{"formula": "B19 TiPt", "case": "+1% equibiaxial strain in (001)", "xc": "SCAN+rVV10", "average DOS within approximately ±0.2 eV of the Fermi level [states/eV per atom]": 0.804, "⟨vF⟩ [10⁵ m/s]": 3.690, "strain energy per atom [meV per atom]": 4.118, "avg. in-plane stress (+ = tension) [GPa]": 4.007}
{"formula": "δ-WN", "sg": "P-6m2", "xc": "LDA", "average DOS within approximately ±0.2 eV of the Fermi level [states/eV per atom]": 0.475, "⟨vF⟩ [10⁵ m/s]": 7.539}
{"formula": "Pd3B2", "sg": "No. 167", "xc": "PBEsol+SOC", "average DOS within approximately ±0.2 eV of the Fermi level [states/eV per atom]": 0.170}
{"formula": "Fe3Co4Ga", "sg": "No. 123", "xc": "HISS", "average DOS within approximately ±0.2 eV of the Fermi level [states/eV per atom]": 0.251, "spin polarization near the Fermi level [%]": -19.15, "largest local spin magnetic moment μ_spin [μB]": 3.344}
{"formula": "AlHfPtPd", "sg": "No. 216", "xc": "r2SCAN+D3(BJ)-ATM", "average DOS within approximately ±0.2 eV of the Fermi level [states/eV per atom]": 0.504, "⟨vF⟩ [10⁵ m/s]": 5.327}
{"formula": "CrFeCoGe", "sg": "No. 216", "xc": "OFR2", "remark": "doubtful", "average DOS within approximately ±0.2 eV of the Fermi level [states/eV per atom]": 0.720, "⟨vF⟩ [10⁵ m/s]": 1.795, "spin polarization near the Fermi level [%]": 41.27, "largest local spin magnetic moment μ_spin [μB]": 2.688}
{"formula": "Ti2MnIr2CuGa2", "sg": "No. 115", "xc": "PBEsol", "average DOS within approximately ±0.2 eV of the Fermi level [states/eV per atom]": 0.312, "modulus of rigidity (Hill average) [GPa]": 88.68, "Hill Young's modulus EH [GPa]": 234.1, "elastic tensor component C11 [GPa]": 351.6, "elastic tensor component C12 [GPa]": 117.8, "elastic tensor component C13 [GPa]": 182.3}
{"formula": "MoMnFeAl", "sg": "P4mm", "case": "+3.6% biaxial strain in the (100) plane", "xc": "r2SCAN", "average DOS within approximately ±0.2 eV of the Fermi level [states/eV per atom]": 0.367, "⟨vF⟩ [10⁵ m/s]": 2.910, "strain energy per atom [meV per atom]": 41.87, "avg. in-plane stress (+ = tension) [GPa]": 14.41}
{"formula": "WAlO4", "sg": "No. 65", "case": "uniaxial strain ε = -1.5% along [001]", "xc": "r2SCAN+SOC", "average DOS within approximately ±0.2 eV of the Fermi level [states/eV per atom]": 0.168}
{"formula": "LuTa2Ru3", "sg": "P4/mmm", "xc": "HSE06", "average DOS within approximately ±0.2 eV of the Fermi level [states/eV per atom]": 0.590}
{"formula": "ZrVAg", "sg": "No. 129", "xc": "SCAN", "average DOS within approximately ±0.2 eV of the Fermi level [states/eV per atom]": 0.809}
{"formula": "IrPtAl4", "sg": "No. 12", "xc": "r2SCAN+SOC", "average DOS within approximately ±0.2 eV of the Fermi level [states/eV per atom]": 0.242}
{"formula": "Hf2AlSi2", "sg": "No. 71", "case": "-1.6% equibiaxial strain in (010)", "xc": "r2SCAN", "average DOS within approximately ±0.2 eV of the Fermi level [states/eV per atom]": 0.376, "strain energy per atom [meV per atom]": 7.500, "avg. in-plane stress (+ = tension) [GPa]": -4.530}
{"formula": "Sc3Mo", "sg": "No. 71", "xc": "LDA (VWN)", "average DOS within approximately ±0.2 eV of the Fermi level [states/eV per atom]": 1.216, "⟨vF⟩ [10⁵ m/s]": 2.195}
{"formula": "La2Zn3Al", "sg": "Cm", "xc": "HSE06", "average DOS within approximately ±0.2 eV of the Fermi level [states/eV per atom]": 0.552}
{"formula": "Y3Pt2NiGa3", "sg": "No. 189", "xc": "r2SCAN", "remark": "doubtful", "average DOS within approximately ±0.2 eV of the Fermi level [states/eV per atom]": 0.691}
{"formula": "LuScGe2", "sg": "Amm2", "xc": "TPSS", "average DOS within approximately ±0.2 eV of the Fermi level [states/eV per atom]": 0.447, "⟨vF⟩ [10⁵ m/s]": 5.077}
{"formula": "Si3CGe2", "sg": "No. 119", "xc": "GFN1-xTB (tight binding)", "average DOS within approximately ±0.2 eV of the Fermi level [states/eV per atom]": 0.055}
{"formula": "W2RuAg", "sg": "No. 65", "xc": "rSCAN", "average DOS within approximately ±0.2 eV of the Fermi level [states/eV per atom]": 0.613}
{"formula": "ZrNiAgAl", "sg": "No. 187", "xc": "r2SCAN+rVV10", "average DOS within approximately ±0.2 eV of the Fermi level [states/eV per atom]": 0.521}
{"formula": "Si2TiS3Se3", "sg": "No. 156", "xc": "SCAN", "average DOS within approximately ±0.2 eV of the Fermi level [states/eV per atom]": 0.082}
{"formula": "Co5Li", "sg": "No. 123", "xc": "HSEsol", "average DOS within approximately ±0.2 eV of the Fermi level [states/eV per atom]": 0.468, "spin polarization near the Fermi level [%]": -57.50, "largest local spin magnetic moment μ_spin [μB]": 1.997}
{"formula": "Ca2HgNSb", "sg": "P4/mmm", "xc": "HSE12", "average DOS within approximately ±0.2 eV of the Fermi level [states/eV per atom]": 0.143, "modulus of rigidity (Hill average) [GPa]": 38.78, "Hill Young's modulus EH [GPa]": 97.47, "elastic tensor component C11 [GPa]": 116.6, "elastic tensor component C12 [GPa]": 24.80, "elastic tensor component C13 [GPa]": 52.95}
{"formula": "NbSnSSe3", "sg": "No. 156", "xc": "HSE06", "average DOS within approximately ±0.2 eV of the Fermi level [states/eV per atom]": 0.561}